- AlIn3Sb3N (R3m): TPSS energy of mixing ΔE_mix (reference states: In4Sb3N and Al4Sb3N, both in space group P-43m) -22.14 meV/atom
- orthorhombic Al2In2Sb3N (Cmm2): PBEsol energy of mixing ΔE_mix (reference states: In4Sb3N and Al4Sb3N, both in space group P-43m) -24.33 meV/atom